Computed values

With hybrid DFT (HSE06), we obtain for Au2Cu2SnSb [I4mm] ((001)-plane biaxial strain: -1%) a density of states within about 0.2 eV of the Fermi level of 0.258 states/eV per atom, an energy relative to the unstrained cell of 1.465 meV/atom and a mean in-plane stress, positive in tension of -1.122 GPa.

Calculations on La4Mg3Ga [R-3m] (+1.5% [1-100] uniaxial strain) with HSEsol yield a density of states within about 0.2 eV of the Fermi level of 0.865 states/eV per atom, an energy relative to the unstrained cell of 1.294 meV/atom and a uniaxial stress, positive in tension of 0.923 GPa.

With WC, we obtain for VNb [Cmmm] a density of states within about 0.2 eV of the Fermi level of 1.525 states/eV per atom and a mean Fermi velocity of 4.152 10⁵ m/s.

With DFT (PBEsol), we obtain for HfNiCuSi2 [I-4m2] a density of states within about 0.2 eV of the Fermi level of 0.265 states/eV per atom, a shear modulus (Hill average) of 85.78 GPa, a Young's modulus (Hill average) of 221.7 GPa, an elastic constant C11 of 256.8 GPa, an elastic constant C12 of 122.7 GPa and an elastic constant C13 of 140.1 GPa.

With DFT (r2SCAN), we obtain for SrZn2Ga3 [P6/mmm] a density of states within about 0.2 eV of the Fermi level of 0.318 states/eV per atom, a Drude plasma energy (mean over directions) of 7.301 eV, a Drude plasma energy (in the basal plane) of 7.295 eV, a Drude plasma energy (along c) of 7.314 eV, a resistivity times mean free path, ρλ (mean over directions) of 10.48 10⁻¹⁶ Ω m² and a resistivity times mean free path, ρλ (in the basal plane) of 10.38 10⁻¹⁶ Ω m².

Calculations on Ta2WNb2 [I4mm] with DFT (PBEsol) yield a density of states within about 0.2 eV of the Fermi level of 1.113 states/eV per atom, a shear modulus (Hill average) of 52.06 GPa, a Young's modulus (Hill average) of 144.5 GPa, an elastic constant C11 of 305.2 GPa, an elastic constant C12 of 175.0 GPa and an elastic constant C13 of 168.3 GPa.

With hybrid DFT (HSE06), we obtain for HfZrTi2As2 [I4mm] (at 2.5 GPa) a density of states within about 0.2 eV of the Fermi level of 0.354 states/eV per atom.

Calculations on BaAsF [Cmcm] ((001)-plane biaxial strain: +2%) with hybrid DFT (HSE06) (remark: doubtful) yield a density of states within about 0.2 eV of the Fermi level of 0.164 states/eV per atom.

With WC, we obtain for AlCu [P6/mmm] (-2.4% uniaxial strain along [1-100]) a density of states within about 0.2 eV of the Fermi level of 0.303 states/eV per atom.

Experimentally, unstrained MnRh (tetragonal CuAu (L1_0) type, P4/mmm) has an ordered moment of 2.3 μB (for Mn, 77 K, neutron diffraction). Calculations on B2 MnRh ((110)-plane biaxial strain: +0.8%) with PBEsol+SOC yield a density of states within about 0.2 eV of the Fermi level of 0.806 states/eV per atom, a largest spin moment on one atom of 3.457 μB and a largest orbital moment on one atom, in size of 0.025 μB.

With HISS, we obtain for cobalt monoboride [P6_3/mmc] a density of states within about 0.2 eV of the Fermi level of 0.102 states/eV per atom.

Calculations on V6SnSb [Pm-3] with DFT (r2SCAN) yield a density of states within about 0.2 eV of the Fermi level of 1.022 states/eV per atom.

With optB88-vdW, we obtain for Na2TiCrS4 [P2/m] (on the lattice of Na2TiCrSe4) (remark: doubtful) a density of states within about 0.2 eV of the Fermi level of 0.451 states/eV per atom.

Calculations on La2Ir2Au [Immm] with rev-vdW-DF2 yield a density of states within about 0.2 eV of the Fermi level of 0.688 states/eV per atom.

Calculations on GeSbTe3 [R3m] (-1.6% [1-100] uniaxial strain) with DFT (LDA) yield a density of states within about 0.2 eV of the Fermi level of 0.518 states/eV per atom, an energy relative to the unstrained cell of 0.888 meV/atom and a uniaxial stress, positive in tension of -0.627 GPa.

With DFT (LDA), we obtain for La2SnN [R-3m] a density of states within about 0.2 eV of the Fermi level of 0.453 states/eV per atom and a mean Fermi velocity of 4.444 10⁵ m/s.